{"formula": "orthorhombic Ag3NbTe2S2", "sg": "Cmm2", "xc": "PET-OMAD-S (machine-learned potential)", "Debye temperature (elastic) [K]": 168.6}
{"formula": "tetragonal ZnCdS2", "sg": "P-4m2", "xc": "Stillinger-Weber (force field)", "Debye temperature (elastic) [K]": 321.4}
{"formula": "GaAl2N3", "sg": "Cmc21", "xc": "r²SCAN", "Debye temperature (elastic) [K]": 812.7}
{"formula": "rhombohedral NaLiNb2O6", "sg": "R3", "xc": "MACE-MPA-0 (machine-learned potential)", "Debye temperature (elastic) [K]": 438.8}
{"formula": "monoclinic LaYTa2O8", "sg": "C2", "xc": "MACE-MPA-0 (machine-learned potential)", "Debye temperature (elastic) [K]": 402.5}
{"formula": "monoclinic CsRbNa2H4O4", "sg": "Cm", "xc": "PBE", "Debye temperature (elastic) [K]": 169.8}
{"formula": "monoclinic Si2CSn", "sg": "Cm", "xc": "PET-OMAD-S (machine-learned potential)", "Debye temperature (elastic) [K]": 401.2}
{"formula": "InAlGa2As3Sb", "sg": "Cm", "xc": "PBEsol", "remark": "doubtful", "Debye temperature (elastic) [K]": 284.5}
{"formula": "orthorhombic MgTa2O6", "sg": "Amm2", "xc": "PBEsol", "Debye temperature (elastic) [K]": 236.6}
{"formula": "orthorhombic CrTaO4", "sg": "Cmmm", "xc": "PBE", "Debye temperature (elastic) [K]": 553.0}
{"formula": "orthorhombic ScTiB4", "sg": "Immm", "xc": "PET-OMat-S (machine-learned potential)", "Debye temperature (elastic) [K]": 1158, "expt.": "Sc0.5Ti0.5B2 (alloy, P6/mmm): Debye temperature 1060 K (calorimetric)"}
{"formula": "monoclinic Na3LiH8N4", "sg": "C2", "xc": "PET-OMAD-S (machine-learned potential)", "Debye temperature (elastic) [K]": 306.8}
{"formula": "monoclinic Na2Ag4S3", "sg": "C2/m", "xc": "PET-OMAD-S (machine-learned potential)", "Debye temperature (elastic) [K]": 190.6}
{"formula": "cubic Ag4Br3Cl", "sg": "Pm-3m", "xc": "GFN1-xTB (tight binding)", "Debye temperature (elastic) [K]": 147.2}
{"formula": "monoclinic In2Sc3N5", "sg": "C2/m", "xc": "PET-MAD-S 1.6 (machine-learned potential)", "Debye temperature (elastic) [K]": 654.6}
{"formula": "rhombohedral Li4TaBiNb2O12", "sg": "R3", "xc": "PBEsol", "Debye temperature (elastic) [K]": 531.5}
{"formula": "trigonal Sn4Ge8Se3STe8", "sg": "P3m1", "xc": "PET-MAD-S 1.6 (machine-learned potential)", "Debye temperature (elastic) [K]": 203.6}
{"formula": "rhombohedral GaSc2InO6", "sg": "R3", "xc": "MACE-MPA-0 (machine-learned potential)", "Debye temperature (elastic) [K]": 545.9}
{"formula": "SnGe2O6", "sg": "C2", "xc": "SevenNet-0 (machine-learned potential)", "Debye temperature (elastic) [K]": 261.2}
{"formula": "Pb6SeS5", "sg": "C2/m", "xc": "PBE", "Debye temperature (elastic) [K]": 217.9}
{"formula": "trigonal AgCuCl2", "sg": "P3m1", "xc": "PBE", "Debye temperature (elastic) [K]": 141.0}
{"formula": "orthorhombic CdBi2O6", "sg": "Pmn21", "xc": "MACE-MPA-0 (machine-learned potential)", "Debye temperature (elastic) [K]": 327.0}
{"formula": "triclinic CsZnBAs2O8", "sg": "P-1", "xc": "MACE-MPA-0 (machine-learned potential)", "Debye temperature (elastic) [K]": 250.4}
{"formula": "trigonal Mg3CdZn2O6", "sg": "P3m1", "xc": "MACE-MPA-0 (machine-learned potential)", "Debye temperature (elastic) [K]": 548.0}
{"formula": "hexagonal TiNbN2", "sg": "P-6m2", "xc": "PBE", "Debye temperature (elastic) [K]": 735.8}
{"formula": "rhombohedral Li2NbBiO6", "sg": "R-3", "xc": "PBEsol", "Debye temperature (elastic) [K]": 523.3}
{"formula": "LiAuSn2", "sg": "P-3m1", "xc": "LDA", "Debye temperature (elastic) [K]": 174.3}
{"formula": "monoclinic Tl3AsSeS2", "sg": "Cm", "xc": "PET-OMat-S (machine-learned potential)", "Debye temperature (elastic) [K]": 95.31}
{"formula": "SiSbAsO7", "sg": "P63", "xc": "SevenNet-0 (machine-learned potential)", "Debye temperature (elastic) [K]": 372.3}
{"formula": "monoclinic BaPb2Zn3O6", "sg": "C2", "xc": "MACE-MPA-0 (machine-learned potential)", "Debye temperature (elastic) [K]": 236.8}
{"formula": "triclinic ScGaGeSiO7", "sg": "P1", "xc": "r²SCAN", "Debye temperature (elastic) [K]": 569.7}
{"formula": "monoclinic BiSbSTe2", "sg": "Cm", "xc": "PET-OMAD-S (machine-learned potential)", "Debye temperature (elastic) [K]": 167.4}